First-principles data

1. triclinic Sr₂FeWO₆ [P1̄]: r2SCAN+U distance to the next valence band of its spin 0.00 eV
2. cubic Rb₂PbPdF₆ [Fm3̄m]: r2SCAN distance to the next valence band of its spin 0.49 eV
3. Na2TlPbCl6 [R3]: r2SCAN+rVV10 distance to the next valence band of its spin 0.93 eV
4. LiCuNpS3 [Cmcm]: r2SCAN distance to the next valence band of its spin 0.00 eV
5. monoclinic Na₃InPa₂Te₆ [C2/m]: r2SCAN+rVV10 distance to the next valence band of its spin 0.21 eV
6. monoclinic FeF₂·2H₂O [C2/m]: r2SCAN+U+rVV10 distance to the next valence band of its spin 1.61 eV
7. orthorhombic ScVPt₂Sn₂ [Pmn2₁]: r2SCAN distance to the next valence band of its spin 0.00 eV
8. orthorhombic SrGdAuSe₃ [Cmcm]: r2SCAN+rVV10 distance to the next valence band of its spin 0.02 eV
9. trigonal Tl₃Mn₂SnCl₉ [P3̄m1]: r2SCAN+U+rVV10 distance to the next valence band of its spin 1.08 eV
10. trigonal BaRhPuO₆ [P3̄1c]: r2SCAN distance to the next valence band of its spin 0.00 eV
11. CeCuBr6 [C2/m]: r2SCAN+rVV10 distance to the next valence band of its spin 0.01 eV
12. trigonal YNiIO₆ [P312]: r2SCAN distance to the next valence band of its spin 0.01 eV
13. monoclinic Sr₂Cu₂NpS₅ [C2/m]: r2SCAN distance to the next valence band of its spin 0.03 eV
14. monoclinic Rb₂WF₇ [C2/c]: r2SCAN+U distance to the next valence band of its spin 0.00 eV, distance to the valence top of the other spin 2.48 eV
15. trigonal RbLiPaBr₆ [P3̄1c]: r2SCAN+rVV10 distance to the next valence band of its spin 0.00 eV, distance to the valence top of the other spin 2.44 eV
16. TlCuPu2Se4 [Cmcm]: r2SCAN+rVV10 distance to the next valence band of its spin 0.00 eV
17. triclinic C₂H₈Br₃CuNO [P1̄]: r2SCAN+rVV10 distance to the next valence band of its spin 0.04 eV
18. monoclinic Tl₄WF₇ [C2/m]: r2SCAN+U distance to the next valence band of its spin 0.11 eV
19. triclinic C₂₂H₃₀CuN₄O₁₄S₂ [P1̄]: r2SCAN+rVV10 distance to the next valence band of its spin 0.87 eV, distance to the valence top of the other spin 0.35 eV
20. triclinic CsNaFeBr₄ [P1̄]: r2SCAN+U+rVV10 distance to the next valence band of its spin 0.45 eV
21. monoclinic Sm₂MnTiO₆ [P2₁/c]: r2SCAN+U distance to the next valence band of its spin 0.00 eV
22. orthorhombic Ce₂(SeO₃)₃ [Pnma]: r2SCAN+U distance to the next valence band of its spin 0.00 eV, distance to the valence top of the other spin 1.79 eV
23. monoclinic ZnScVO₄ [C2/m]: r2SCAN+U distance to the next valence band of its spin 0.00 eV
24. monoclinic Cs₂Ba₂NpO₆ [C2/m]: r2SCAN distance to the next valence band of its spin 0.83 eV, distance to the valence top of the other spin 0.80 eV